Si3P5 (Pm-3m) by DFT (PBEsol) → net magnetic moment μ 0.00 μB per atom
tetragonal PSScZr (P4/mmm) by r2SCAN meta-GGA → net magnetic moment μ 0.00 μB per atom
ScMgPt2 (Fm-3m) by DFT (PBEsol) → net magnetic moment μ 0.00 μB per atom
hexagonal Ge$_{6}$HgN$_{24}$Si$_{12}$ (P$\bar{6}$) by r2SCAN meta-GGA → net magnetic moment μ 0.00 μB per atom
hexagonal LaNi$_{3}$B$_{2}$ (lanthanum nickel boride) (P6/mmm) by r2SCAN meta-GGA → net magnetic moment μ 0.00 μB per atom
CuO₈W₂Y (P1̄) by r²SCAN+rVV10 → net magnetic moment μ 0.00 μB per atom
orthorhombic Ti$_{2}$Al$_{3}$ intermetallic (Fdd2) by r2SCAN meta-GGA → net magnetic moment μ 0.00 μB per atom
scheelite-type BaMoO4 (I41/a) by r2SCAN meta-GGA → net magnetic moment μ 0.00 μB per atom
AgBiP2S6 (P21) by r2SCAN meta-GGA → net magnetic moment μ 0.00 μB per atom
HfTiSi2 (Amm2) by r2SCAN meta-GGA → net magnetic moment μ 0.00 μB per atom
tetragonal PdAuAl$_{4}$ intermetallic (I4$_{1}$/amd) by r2SCAN meta-GGA → net magnetic moment μ 0.00 μB per atom
BiAlCl6 (P21/c) by r²SCAN+rVV10 → net magnetic moment μ 0.00 μB per atom
cubic Cs$_{2}$TlSb (cesium thallium antimonide) (Fm$\bar{3}$m) by HSE06 hybrid DFT → net magnetic moment μ 0.00 μB per atom
cubic La$_{4}$Sb$_{3}$ (lanthanum antimonide) (I$\bar{4}$3d) by r2SCAN meta-GGA → net magnetic moment μ 0.00 μB per atom
cubic K$_{2}$O$_{6}$SbTa (P23) by r2SCAN meta-GGA → net magnetic moment μ 0.00 μB per atom
monoclinic La$_{2}$SnS$_{4}$ (lanthanum tin sulfide) (Cc) by r²SCAN+rVV10 → net magnetic moment μ 0.00 μB per atom
L21 Au$_{2}$InLu by r2SCAN meta-GGA → net magnetic moment μ 0.00 μB per atom
cubic BeAlB (beryllium aluminum boride) (F$\bar{4}$3m) by r2SCAN meta-GGA → net magnetic moment μ 0.00 μB per atom
hexagonal Zr$_{5}$AgSn$_{3}$ intermetallic (P6$_{3}$/mcm) by r2SCAN meta-GGA → net magnetic moment μ 0.00 μB per atom
scheelite-type NaIO4 (I41/a) by rev-vdW-DF2 → net magnetic moment μ 0.00 μB per atom
Mg2RhSi (F-43m) by r2SCAN meta-GGA → net magnetic moment μ 0.00 μB per atom
cubic Mg$_{2}$PdAg intermetallic (Fm$\bar{3}$m) by DFT (PBE) → net magnetic moment μ 0.00 μB per atom
hexagonal Cl$_{9}$Cs$_{3}$GeMn$_{2}$ (P6$_{3}$/mmc) by r²SCAN+rVV10 → net magnetic moment μ 0.00 μB per atom
cubic Zr$_{2}$ReAl intermetallic (F$\bar{4}$3m) by r2SCAN meta-GGA → net magnetic moment μ 0.00 μB per atom